Computed values

2H-SnS2 was studied in MACE-MPA-0 (a learned potential that was trained on PBE), at its own relaxed structure and not DFT's, where its volume equals 24.7 Å³ per atom.